First-principles data

Formula; Symmetry; Functional; Remark; Energy of formation [eV/atom]; expt.
MgCoGaO4; Imma; DFT (PBEsol); -; -1.92; -
Nb6 O16 Sr1; Amm2; MACE-MPA-0 (machine-learned potential); -; -2.79; -
Ba1 Br1 Ca1 P1; R-3m; LAK; -; -1.80; -
Cu1 Pd2 Sn1; Pmmn; DFT-LDA; doubtful: it includes the strain energy of another functional's geometry; -0.40; -
Hf1 Se4 Ta1; P-3m1; r2SCAN+rVV10; -; -1.19; -
Hf2 S5 Se1 Zr1; Cm; r2SCAN+rVV10; -; -1.82; -
In2 Te5; C2/m; BLYP; doubtful: it includes the strain energy of another functional's geometry; 0.00; In2 Te5 (phase not stated): formation enthalpy -175.3 kJ/mol, or -0.2596 eV/atom (298.15 K)
Co5 Mn3; Pmm2; DFT (PBEsol); -; -0.02; -